Within r2SCAN on r2SCAN+rVV10 geometries, an F atom (in F4W; bonded to W; one of 2 alike) of the adsorbed product of the step WF5* → WF4* + F* (earlier: WF6 dissociates at its bond to F) on pristine Co(0001) (adsorbed at a surface density of 1.19 × 10¹⁴ per cm²) (remark: the product may have lower forms) is found to have an initial-state Bader charge of F (no core hole) of -0.61 e, a Bader charge of F with the core hole (hole charge included) of 0.02 e and an extra electrons in the adsorbate's Bader volumes with the core hole relative to the ground state (overestimate of charge transfer) of 0.83.
An F atom (bonded to Si of the surface; F-surface Si 1.61 Å) of reacted XeF2 (split into Xe (with no bond to the surface) and 2 × F (on Si)) on buckled-dimer Si0.5Ge0.5(100)p(2×2) surface without adsorbates (adsorbed at a surface density of 0.82 × 10¹⁴ per cm²) was studied in r2SCAN on r2SCAN+rVV10 geometries (remark: one random arrangement of the alloy; other products may be lower), where its initial-state Bader charge of F (no core hole) equals -0.86 e, its Bader charge of F with the core hole (hole charge included) equals -0.06 e and its extra electrons in the adsorbate's Bader volumes with the core hole relative to the ground state (overestimate of charge transfer) equals 0.17.
Within r2SCAN on r2SCAN+rVV10 geometries, an F atom (in F5Mo; bonded to Mo, and to Zn of the surface; F-Mo 2.01 Å, F-surface Zn 1.94 Å) of reacted MoF6 (split into F5MoO (with O from the slab, on Zn) and F (on Zn)) on wurtzite (B4) ZnO with a bare (10-10) surface (adsorbed at a surface density of 0.75 × 10¹⁴ per cm²) (remark: other products may be lower) is found to have an initial-state Bader charge of F (no core hole) of -0.70 e, a Bader charge of F with the core hole (hole charge included) of 0.00 e and an extra electrons in the adsorbate's Bader volumes with the core hole relative to the ground state (overestimate of charge transfer) of 0.22.
F bound to the Nb vacancy in Nb4N3 (space group I4/mmm) (energetically most favorable Nb site, F adjacent to 5 Nb and 12 N) was studied in r²SCAN, where its net Bader charge of fluorine equals -0.84 e and its F Bader volume equals 11.0 Å³.
An F atom (in F4Mo; bonded to Mo; F-Mo 1.86 Å) of reacted MoF6 (split into F4Mo (on Hf and O) and 2 × F (on Hf)) on bare monoclinic HfO2(001) (coverage 0.95 per nm²) was studied in r2SCAN on r2SCAN+rVV10 geometries (remark: the surface is metastable, as it has a lower form; other products may be lower), where its initial-state Bader charge of F (no core hole) equals -0.56 e, its Bader charge of F with the core hole (hole charge included) equals 0.05 e and its extra electrons in the adsorbate's Bader volumes with the core hole relative to the ground state (overestimate of charge transfer) equals 0.43.
An F atom (bonded to W, and to Ga of the surface; F-W 2.07 Å, F-surface Ga 1.98 Å) of intact adsorbed WF6 on clean GaN(10-10) (adsorbed at a surface density of 1.01 × 10¹⁴ per cm²) was studied in r2SCAN on r2SCAN+rVV10 geometries (remark: partly dissociated, with a bond stretched by over 18%), where its initial-state Bader charge of F (no core hole) equals -0.72 e, its Bader charge of F with the core hole (hole charge included) equals -0.02 e and its extra electrons in the adsorbate's Bader volumes with the core hole relative to the ground state (overestimate of charge transfer) equals 0.24.